DFT results

Cu$_{2}$CdGeTe$_{2}$Se$_{2}$ (C2, #5) by r²SCAN+rVV10 => stiffness coefficient c$_{46}$ -0.4 GPa
Ga3AlN4 (Pm) by r2SCAN => stiffness coefficient c$_{44}$ 119 GPa, stiffness coefficient c$_{55}$ 102 GPa, stiffness coefficient c$_{66}$ 102 GPa, stiffness coefficient c$_{15}$ 0.0 GPa, stiffness coefficient c$_{25}$ 0.8 GPa, stiffness coefficient c$_{35}$ -1.3 GPa
Rb$_{3}$K$_{2}$TlBr$_{6}$ (C2/m, #12) by r²SCAN+rVV10 => stiffness coefficient c$_{11}$ 40.4 GPa, stiffness coefficient c$_{12}$ 5.0 GPa, stiffness coefficient c$_{13}$ 6.5 GPa, stiffness coefficient c$_{22}$ 27.5 GPa, stiffness coefficient c$_{23}$ 19.4 GPa, stiffness coefficient c$_{33}$ 26.4 GPa
Cu$_{2}$Cr$_{3}$NbS$_{8}$ (P222$_{1}$, #17) by r2SCAN => stiffness coefficient c$_{44}$ 43.4 GPa, stiffness coefficient c$_{55}$ 35.7 GPa, stiffness coefficient c$_{66}$ 44.4 GPa
GdCu$_{2}$O$_{4}$ (C2/c, #15) by r2SCAN => stiffness coefficient c$_{11}$ 231 GPa, stiffness coefficient c$_{12}$ 118 GPa, stiffness coefficient c$_{13}$ 125 GPa, stiffness coefficient c$_{22}$ 397 GPa, stiffness coefficient c$_{23}$ 125 GPa, stiffness coefficient c$_{33}$ 222 GPa
CsFe(HPO$_{4}$)F$_{2}$ (C222$_{1}$, #20) by r²SCAN+U => stiffness coefficient c$_{11}$ 90.1 GPa, stiffness coefficient c$_{12}$ 30.8 GPa, stiffness coefficient c$_{13}$ 32.6 GPa, stiffness coefficient c$_{22}$ 68.7 GPa, stiffness coefficient c$_{23}$ 33.9 GPa, stiffness coefficient c$_{33}$ 101 GPa
Ti$_{4}$NbAu$_{3}$ (P4/mmm, #123) by r2SCAN => stiffness coefficient c$_{11}$ 173 GPa, stiffness coefficient c$_{12}$ 135 GPa, stiffness coefficient c$_{13}$ 130 GPa, stiffness coefficient c$_{33}$ 156 GPa, stiffness coefficient c$_{44}$ 60.7 GPa, stiffness coefficient c$_{66}$ 61.4 GPa
Zr$_{4}$Mn$_{2}$In$_{5}$ (P2/m, #10) by r2SCAN => stiffness coefficient c$_{46}$ 4.5 GPa
C$_{12}$H$_{16}$CuN$_{2}$O$_{8}$ (P$\bar{1}$, #2) by r²SCAN+rVV10 => stiffness coefficient c$_{11}$ 36.0 GPa, stiffness coefficient c$_{12}$ 15.2 GPa, stiffness coefficient c$_{13}$ 37.0 GPa, stiffness coefficient c$_{22}$ 24.5 GPa, stiffness coefficient c$_{23}$ 25.8 GPa, stiffness coefficient c$_{33}$ 132 GPa
Y$_{2}$CO (C2/c, #15) by r2SCAN => stiffness coefficient c$_{44}$ 107 GPa, stiffness coefficient c$_{55}$ 104 GPa, stiffness coefficient c$_{66}$ 108 GPa, stiffness coefficient c$_{15}$ 5.2 GPa, stiffness coefficient c$_{25}$ -0.9 GPa, stiffness coefficient c$_{35}$ 2.6 GPa
Fe$_{2}$(HPO$_{3}$)F$_{2}$ (Pnma, #62) by r²SCAN+U => stiffness coefficient c$_{11}$ 142 GPa, stiffness coefficient c$_{12}$ 51.7 GPa, stiffness coefficient c$_{13}$ 55.8 GPa, stiffness coefficient c$_{22}$ 171 GPa, stiffness coefficient c$_{23}$ 50.0 GPa, stiffness coefficient c$_{33}$ 90.4 GPa
CoP$_{2}$ (P2$_{1}$/c, #14) by r2SCAN => stiffness coefficient c$_{11}$ 370 GPa, stiffness coefficient c$_{12}$ 54.1 GPa, stiffness coefficient c$_{13}$ 84.5 GPa, stiffness coefficient c$_{22}$ 454 GPa, stiffness coefficient c$_{23}$ 56.0 GPa, stiffness coefficient c$_{33}$ 379 GPa
Ni$_{3}$Co$_{3}$S$_{8}$ (R$\bar{3}$m, #166) by r2SCAN => stiffness coefficient c$_{11}$ 212 GPa, stiffness coefficient c$_{12}$ 90.3 GPa, stiffness coefficient c$_{13}$ 97.2 GPa, stiffness coefficient c$_{33}$ 204 GPa, stiffness coefficient c$_{44}$ 58.4 GPa, stiffness coefficient c$_{14}$ -5.1 GPa
Nb$_{3}$AsP$_{6}$O$_{24}$ (R3, #146) by r2SCAN => stiffness coefficient c$_{11}$ 101 GPa, stiffness coefficient c$_{12}$ 31.7 GPa, stiffness coefficient c$_{13}$ 36.2 GPa, stiffness coefficient c$_{33}$ 69.1 GPa, stiffness coefficient c$_{44}$ 43.4 GPa, stiffness coefficient c$_{14}$ -10.3 GPa
C$_{5}$H$_{7}$ClN$_{2}$NiO$_{4}$ (Pna2$_{1}$, #33) by r²SCAN+rVV10 => stiffness coefficient c$_{44}$ 28.6 GPa, stiffness coefficient c$_{55}$ 10.5 GPa, stiffness coefficient c$_{66}$ 8.9 GPa
Mn3C (Cmcm) by r2SCAN => stiffness coefficient c$_{44}$ 52.4 GPa, stiffness coefficient c$_{55}$ 129 GPa, stiffness coefficient c$_{66}$ 103 GPa
MnSc$_{2}$HfS$_{6}$ (R3, #146) by r2SCAN => stiffness coefficient c$_{15}$ 1.5 GPa
Bi$_{2}$MnSnO$_{6}$ (R3, #146) by r²SCAN+U => stiffness coefficient c$_{11}$ 174 GPa, stiffness coefficient c$_{12}$ 112 GPa, stiffness coefficient c$_{13}$ 40.3 GPa, stiffness coefficient c$_{33}$ 114 GPa, stiffness coefficient c$_{44}$ 28.0 GPa, stiffness coefficient c$_{14}$ 18.8 GPa
BaYAgSe$_{2}$S (Cmcm, #63) by r²SCAN+rVV10 => stiffness coefficient c$_{44}$ 27.1 GPa, stiffness coefficient c$_{55}$ 30.3 GPa, stiffness coefficient c$_{66}$ 38.8 GPa
Sr$_{4}$Pt$_{2}$Ga$_{3}$ (C2/m, #12) by r2SCAN => stiffness coefficient c$_{46}$ -5.9 GPa
C$_{20}$H$_{16}$Cl$_{2}$N$_{2}$O$_{4}$Zn$_{2}$ (P$\bar{1}$, #2) by r²SCAN+rVV10 => stiffness coefficient c$_{11}$ 28.0 GPa, stiffness coefficient c$_{12}$ 28.9 GPa, stiffness coefficient c$_{13}$ 12.7 GPa, stiffness coefficient c$_{22}$ 64.7 GPa, stiffness coefficient c$_{23}$ 24.8 GPa, stiffness coefficient c$_{33}$ 22.5 GPa
Ba$_{3}$MoO$_{6}$ (R$\bar{3}$, #148) by r2SCAN => stiffness coefficient c$_{11}$ 127 GPa, stiffness coefficient c$_{12}$ 65.0 GPa, stiffness coefficient c$_{13}$ 70.5 GPa, stiffness coefficient c$_{33}$ 113 GPa, stiffness coefficient c$_{44}$ 16.5 GPa, stiffness coefficient c$_{14}$ -1.8 GPa
C$_{8}$H$_{20}$AlNO (P$\bar{1}$, #2) by r²SCAN+rVV10 => stiffness coefficient c$_{11}$ 20.9 GPa, stiffness coefficient c$_{12}$ 3.5 GPa, stiffness coefficient c$_{13}$ 6.8 GPa, stiffness coefficient c$_{22}$ 19.4 GPa, stiffness coefficient c$_{23}$ 7.7 GPa, stiffness coefficient c$_{33}$ 22.1 GPa
Ba3Mg7In2 (P2/m) by r2SCAN => stiffness coefficient c$_{44}$ 14.8 GPa, stiffness coefficient c$_{55}$ 16.8 GPa, stiffness coefficient c$_{66}$ 22.2 GPa, stiffness coefficient c$_{15}$ -3.3 GPa, stiffness coefficient c$_{25}$ 3.5 GPa, stiffness coefficient c$_{35}$ -0.9 GPa
Cu$_{2}$ZnSnSe$_{2}$S$_{2}$ (Fmm2, #42) by r2SCAN => stiffness coefficient c$_{44}$ 38.5 GPa, stiffness coefficient c$_{55}$ 40.1 GPa, stiffness coefficient c$_{66}$ 16.6 GPa
SrNiAl$_{3}$ (Pnma, #62) by r2SCAN => stiffness coefficient c$_{44}$ 65.1 GPa, stiffness coefficient c$_{55}$ 37.5 GPa, stiffness coefficient c$_{66}$ 46.9 GPa
ZnInCrS$_{4}$ (Imma, #74) by r2SCAN => stiffness coefficient c$_{44}$ 49.6 GPa, stiffness coefficient c$_{55}$ 49.7 GPa, stiffness coefficient c$_{66}$ 27.5 GPa
CuZnPdO$_{4}$ (Imma, #74) by r2SCAN => stiffness coefficient c$_{44}$ 62.1 GPa, stiffness coefficient c$_{55}$ 54.7 GPa, stiffness coefficient c$_{66}$ 31.1 GPa
MgTi4Zn5 (P4/mmm) by r2SCAN => stiffness coefficient c$_{11}$ 179 GPa, stiffness coefficient c$_{12}$ 43.2 GPa, stiffness coefficient c$_{13}$ 81.5 GPa, stiffness coefficient c$_{33}$ 139 GPa, stiffness coefficient c$_{44}$ 101 GPa, stiffness coefficient c$_{66}$ 46.9 GPa
Ag$_{2}$MgTeSe$_{4}$ (Imma, #74) by r2SCAN => stiffness coefficient c$_{44}$ 21.3 GPa, stiffness coefficient c$_{55}$ 22.0 GPa, stiffness coefficient c$_{66}$ 32.3 GPa
Bi2AlCrO6 (R3) by r²SCAN+U => stiffness coefficient c$_{15}$ -0.7 GPa
Sm(IO$_{3}$)$_{3}$·2H$_{2}$O (P$\bar{1}$, #2) by r²SCAN+rVV10 => stiffness coefficient c$_{45}$ -3.6 GPa, stiffness coefficient c$_{46}$ -2.9 GPa, stiffness coefficient c$_{56}$ 0.6 GPa